Computed values

When SnO$_2$ (P42/mnm) doped on the Sn site at an atomic ratio Ti/(Ti+Sn) of 4.17% (1.1×10²¹ cm⁻³) (regularly spaced neutral dopants, constrained to the pristine r2SCAN cell, no SO coupling) is calculated with TASK on r2SCAN geometries (remark: not checked against measurements), the ratio of free-carrier concentration in the host bands to dopant concentration is 0.00.

When hcp Zr (10-13)[1-210] symmetric tilt grain boundary is calculated with RPBE (remark: not checked against measurements; the work of separation may be too high), the work of separation of the interface is 2.99 J/m^2.

We ran r2SCAN+rVV10 on a 5-atom Pd cluster on Ru(0001) (lowest form found, unreacted with the surface) (remark: this method missed its lab check; a larger cell may hold a lower, longer shape) and found that its reaction energy for cluster(N) → cluster(N−1) + isolated adatom, all adsorbed is 0.53 eV.

We ran ωB97M-V//ωB97X-D3(BJ) on the gas-phase reaction CH3CH2OH + Si(OH)(OSiH3)3 → H2O + Si(OSiH3)3(OCH2CH3) (second reactant: a molecular model of a lone silanol; surface modeled: silica) (remark: not checked against measurements) and found that its activation enthalpy at 298 K relative to the separated reactants on the singlet surface is 67.3 kJ mol⁻¹.

We ran HSE on an adatom of K on free-standing monolayer 2H-MoS2 (remark: a shallow level, mostly set by the cell's size; depends on the cell's size; such values missed their lab check) and found that its (0/+) thermodynamic transition level above the valence band edge is 1.78 eV, its donor ionization energy (0/+) is 0.44 eV and its charge-state transition energy E(+1/0) on the absolute vacuum scale is -4.60 eV.

We ran r2SCAN+rVV10 on an inhibitor layer of benzaldehyde (bound by benzaldehyde → C7H5O* + ½ H2) on clean tungsten (110) surface (supercell area 1.48 nm², surface density 0.7 molecules per nm²) and found that its van der Waals surface coverage is 0.28, its largest pinhole diameter is 8.2 angstrom and its mean top-atom height of the adsorbed molecules above the surface is 2.9 angstrom.

We ran HSE06 on r2SCAN geometries on a metal with a share of the trapped electrons at an O vacancy holding one H (charge -1; with two electrons trapped on metals) in amorphous mixed oxide of indium, gallium and zinc in the atomic proportions 1:1:4 (remark: such values missed their lab check, which had only other elements; a learned potential made the glass; most sites may ionize in a larger cell; some sites include a lasting rearrangement of the glass; most sites are probably less stable than at charge +1) and found that its mean abs(C_Q) of ¹¹⁵In over 8 sites where the atom is In is 288 MHz, its ¹¹⁵In C_Q magnitude (min. of 8 In sites) is 138 MHz, its ¹¹⁵In C_Q magnitude (max. of 8 In sites) is 479 MHz and its 1σ spread in the magnitude of C_Q(¹¹⁵In) across 8 In sites is 114 MHz.

When La,Al-codoped m-ZrO$_2$ (P21/c), 6.25% La and 6.25% Al per cation site, compensating V_O on 3.12% of O sites (σ = 0, single SQS configuration, Zr$_{28}$La$_2$Al$_2$O$_{62}$) is calculated with GGA-PBEsol, the ε$_r$^S (static, mean) is 21.3, the smallest principal value of ε$_r$^S (static) is 18.4, the middle eigenvalue of the static dielectric tensor at fixed strain is 21.6 and the greatest principal value of the static relative permittivity tensor at zero strain change is 24.0.